First-principles data

compound  system  functional  remark  result
H2S/Si0.5Ge0.5(100)-p(2×2), bare surface, buckled dimers  coverage 0.82 per nm², reacted: split into SH (on Si) and H (on Ge), 1 S-H bond opened  RPBE-D3//r2SCAN+rVV10  the same calculation in r2SCAN+rVV10 missed its lab check; one random arrangement of the alloy; other products may be lower  reactive adsorption energy from the gas (negative if exothermic) -1.74 eV
wurtzite GaN:Ge with 6.25% cation-site substitution and 2.08% of cation sites vacant for charge compensation  fully relaxed, single Ga44Ge3N48 SQS, single domain  r²SCAN  not checked against measurements  piezoelectric modulus e33 0.74 C m⁻²; piezoelectric modulus e31 -0.39 C m⁻²; piezoelectric modulus e15 -0.28 C m⁻²; e31,f -0.57 C m⁻²
Al + I system (two neutral atoms in free space)  most stable electronic state found within the spin-unrestricted approach  scalar-relativistic r2SCAN  -  N↑ − N↓ at 2 Å separation 0.00; N↑ − N↓ at 2.2 Å separation 0.00
CoCp adsorbed on Si-terminated CoSi2(111) precovered with 16.1 Si per nm²  1.12 nm² of surface per periodic cell  RPBE//rev-vdW-DF2  the same calculation in rev-vdW-DF2 missed its lab check on clean surfaces  E_f [reference phases: Co(s), CH4(g), H2(g)] 5.73 eV; change in adsorption energy relative to the clean surface (positive = weaker binding) 0.40 eV
reaction [Sb(OH)3] + C2H8O7P2 ⇌ [Sb(C2H6O7P2)(OH)(H2O)] + H2O in aqueous solution  ligand, in any protonation state: 1-hydroxyethane-1,1-diphosphonate  DLPNO-CCSD(T)/CBS//B3LYP-D4 plus ωB97M-V/SMD solvation with no outer waters  not checked against measurements, and ωB97M-V/SMD's mean absolute error on binding constants is 8.1 log units  log K at 25 °C 6.5
dissociative electron capture by gaseous Mo(CO)3(PF3) to form the Mo(CO)3⁻ anion and neutral PF3  -  r2SCAN-D4//ωB97X-D3(BJ)  not checked against measurements  Eth (thermochemical, 0 K) 0.12 eV
gas-phase dissociation TeMe(SH)⁻ → Te(SH)⁻ + CH3  -  ωB97M-V//ωB97X-D3(BJ)  not checked against measurements  dissociation energy (T = 0 K) 0.98 eV
interstitial O2 in a-InGaZnO with In:Ga:Zn = 3:2:1  charge -2, as a peroxide ion, with O bonded to In at 2.18 Å, In at 2.22 Å, and O bonded to Ga at 1.98 Å, Ga at 2.00 Å, In at 2.64 Å  r²SCAN  a learned potential made the glass  O–O bond length 1.467 Å; highest harmonic LVM wavenumber of the defect in a rigid host 901 cm-1; avg. Bader charge per atom of that O -0.73 e
NH2 adsorbed at the bare (110) facet of RuAl  coverage 1.00 × 10¹⁴ cm⁻², molecular state  rev-vdW-DF2  -  shortest adsorbate–surface N–Ru distance 2.11 Å
wurtzite AlN with Be on 4.17% of the cation sites and O on 4.17% of the anion sites  stress-free, one quasi-random Al46Be2N46O2 cell  r2SCAN+rVV10  -  mean Born effective charge of oxygen at right angles to the c axis -2.20 e; mean BEC of O along c -2.45 e
the gas-phase ion-pair formation e⁻ + InCl2(OH2) → InCl2⁻ + H2O⁺ + e⁻  -  PBE0-D3(BJ)//ωB97X-D3(BJ)  not checked against measurements  Eth (thermochemical, 0 K) 9.78 eV
amorphous SiO2 with a surface OH density of 4.1 nm⁻²  band of the bend of OH bonded to Si (mixed with the Si-O stretch of OH bonded to Si; motion of the slab's own bonds; the higher in wavenumber of 2 such; one mode per cell) at the reacting site before the step O-H* + SiH2I2 → O-SiH2I* + HI, cell covering 1.5 square nanometres  GGA-PBEsol  not checked against measurements; one small patch, and a learned potential made the glass; less sure, as it couples to atoms that were held; rough, from few k-points  in-plane infrared intensity Ix + Iy per cell 280 km/mol
β-Si3N4(0001) with 6.0 NH2 and 6.0 NH per nm²  band of the N-H stretch of hydrogen-bonded NH2 bonded to Si (one mode per cell) at the reacting site after the step N-H* + Hf(NMe2)4 → N-Hf(NMe2)3* + HNMe2, 1.5 nm² cell  rev-vdW-DF2  not checked against measurements; the product may have lower forms  out-of-plane IR intensity per cell 78 km/mol
SiBr4 (solid)  P21/c phase, molecular solid, 4 formula units in each primitive cell  rev-vdW-DF2  -  mean Si–Br bond distance 2.215 Å; min. intermol. Br-Br dist. 3.86 Å; shortest intermolecular Br···Si distance 4.23 Å
amorphous indium gallium zinc oxide with an atomic ratio of In:Ga:Zn = 4:2:3  O atom (bonded to 1 In, 1 Ga and 2 Zn; 3.91 Å from the defect) at interstitial H (charge -1; as H on metal; nearest metals In at 1.8 Å, In at 2.0 Å, Ga at 2.8 Å, Zn at 3.3 Å and Zn at 3.4 Å)  r²SCAN  such values missed their lab check; a learned potential made the glass; usually not the lowest form at this charge; includes a lasting rearrangement of the glass  ¹⁷O C_Q -1.79 MHz; quadrupolar asymmetry 0.44
non-crystalline InGaZnO4 formed by cooling at 3 kelvin per picosecond  O atom (neighbours Ga at 1.84 Å (which has 4 O), Zn at 1.94 Å (4 O), In at 2.14 Å (6 O); 3.08 Å from the defect) at an O vacancy (charge +2; the missing O was bonded to 1 Ga and 2 Zn; nearest metals Ga at 2.0 Å, Zn at 2.1 Å, Zn at 2.7 Å, Ga at 3.1 Å and Ga at 3.1 Å)  LAK on r2SCAN geometries  such values missed their lab check; a learned potential made the glass; the structure isn't a minimum in HSE06; includes a lasting rearrangement of the glass  ¹⁷O C_Q 3.97 MHz; quadrupolar asymmetry 0.37